{"compound": "Sr2Sc2Sn2O", "space_group": "No. 139", "method": "r2SCAN+rVV10", "elongation of the equilibrium shape": 1, "flatness of the equilibrium shape": 2.06, "share of the equilibrium shape on its main form of face [%]": 46, "mean surface energy of the equilibrium shape [J/m²]": 0.81, "formation energy of a 5 nm particle [eV per atom]": -1.393, "sphericity of the equilibrium shape": 0.84}
{"compound": "ScCuGe", "space_group": "No. 189", "method": "r²SCAN", "elongation of the equilibrium shape": 1, "flatness of the equilibrium shape": 1, "share of the equilibrium shape on its main form of face [%]": 47, "mean surface energy of the equilibrium shape [J/m²]": 1.543, "formation energy of a 5 nm particle [eV per atom]": -0.511, "sphericity of the equilibrium shape": 0.95}
{"compound": "HfNbC", "space_group": "No. 31", "method": "r²SCAN", "elongation of the equilibrium shape": 1.08, "flatness of the equilibrium shape": 1.063, "share of the equilibrium shape on its main form of face [%]": 29, "mean surface energy of the equilibrium shape [J/m²]": 2.61, "formation energy of a 5 nm particle [eV per atom]": -0.320, "sphericity of the equilibrium shape": 0.95}
{"compound": "VNi8", "space_group": "No. 139", "method": "r²SCAN", "elongation of the equilibrium shape": 1.07, "flatness of the equilibrium shape": 1, "share of the equilibrium shape on its main form of face [%]": 53, "mean surface energy of the equilibrium shape [J/m²]": 2.442, "formation energy of a 5 nm particle [eV per atom]": 0.115, "sphericity of the equilibrium shape": 0.94}
{"compound": "ordered Mg0.25Cd0.75Se", "space_group": "No. 215", "method": "r2SCAN+rVV10", "elongation of the equilibrium shape": 1, "flatness of the equilibrium shape": 1, "share of the equilibrium shape on its main form of face [%]": 91, "mean surface energy of the equilibrium shape [J/m²]": 0.52, "formation energy of a 5 nm particle [eV per atom]": -0.787, "sphericity of the equilibrium shape": 0.925}
{"compound": "YZr2N3", "space_group": "No. 139", "method": "r²SCAN", "elongation of the equilibrium shape": 1, "flatness of the equilibrium shape": 1, "mean surface energy of the equilibrium shape [J/m²]": 1.342, "formation energy of a 5 nm particle [eV per atom]": -1.761, "sphericity of the equilibrium shape": 0.81}
{"compound": "La4MgTi3O12", "space_group": "No. 2", "method": "r²SCAN", "elongation of the equilibrium shape": 1.03, "flatness of the equilibrium shape": 1.01, "mean surface energy of the equilibrium shape [J/m²]": 1.265, "formation energy of a 5 nm particle [eV per atom]": -3.419, "sphericity of the equilibrium shape": 0.93}
{"compound": "Y6IrO12", "space_group": "No. 148", "method": "r²SCAN", "elongation of the equilibrium shape": 1, "flatness of the equilibrium shape": 1.22, "share of the equilibrium shape on its main form of face [%]": 59, "mean surface energy of the equilibrium shape [J/m²]": 1.077, "formation energy of a 5 nm particle [eV per atom]": -3.132, "sphericity of the equilibrium shape": 0.86}
{"compound": "NiRhAs6", "space_group": "No. 59", "method": "r²SCAN", "elongation of the equilibrium shape": 1.01, "flatness of the equilibrium shape": 1.009, "mean surface energy of the equilibrium shape [J/m²]": 0.87, "formation energy of a 5 nm particle [eV per atom]": -0.196, "sphericity of the equilibrium shape": 0.93}
{"compound": "CaTi2O4", "space_group": "No. 63", "method": "r²SCAN", "elongation of the equilibrium shape": 1.28, "flatness of the equilibrium shape": 1.008, "mean surface energy of the equilibrium shape [J/m²]": 1.20, "formation energy of a 5 nm particle [eV per atom]": -3.125}
{"compound": "HfCuGeAs", "space_group": "No. 129", "method": "r²SCAN", "elongation of the equilibrium shape": 1.02, "flatness of the equilibrium shape": 1, "share of the equilibrium shape on its main form of face [%]": 39.2, "mean surface energy of the equilibrium shape [J/m²]": 1.26, "formation energy of a 5 nm particle [eV per atom]": -0.393, "sphericity of the equilibrium shape": 0.94}
{"compound": "Zr5Sn3O", "space_group": "No. 193", "method": "r2SCAN+rVV10", "elongation of the equilibrium shape": 1, "flatness of the equilibrium shape": 1.16, "share of the equilibrium shape on its main form of face [%]": 38, "mean surface energy of the equilibrium shape [J/m²]": 1.74, "formation energy of a 5 nm particle [eV per atom]": -0.932, "sphericity of the equilibrium shape": 0.97}
{"compound": "Y5HfN6", "space_group": "C2/m", "method": "r²SCAN", "elongation of the equilibrium shape": 1, "flatness of the equilibrium shape": 1, "share of the equilibrium shape on its main form of face [%]": 67, "mean surface energy of the equilibrium shape [J/m²]": 1.217, "formation energy of a 5 nm particle [eV per atom]": -1.822, "sphericity of the equilibrium shape": 0.81}
{"compound": "NaWO3", "space_group": "Pm-3m", "method": "r²SCAN", "elongation of the equilibrium shape": 1, "flatness of the equilibrium shape": 1, "mean surface energy of the equilibrium shape [J/m²]": 1.248, "formation energy of a 5 nm particle [eV per atom]": -2.173, "sphericity of the equilibrium shape": 0.94}
{"compound": "ZrRh", "space_group": "No. 221", "method": "r²SCAN", "elongation of the equilibrium shape": 1, "flatness of the equilibrium shape": 1, "mean surface energy of the equilibrium shape [J/m²]": 1.513, "formation energy of a 5 nm particle [eV per atom]": -0.581, "sphericity of the equilibrium shape": 0.94}
{"compound": "Sc3Ni7Si4", "space_group": "C2/m", "method": "r²SCAN", "elongation of the equilibrium shape": 1, "flatness of the equilibrium shape": 1.05, "share of the equilibrium shape on its main form of face [%]": 27, "mean surface energy of the equilibrium shape [J/m²]": 1.885, "formation energy of a 5 nm particle [eV per atom]": -0.547, "sphericity of the equilibrium shape": 0.95}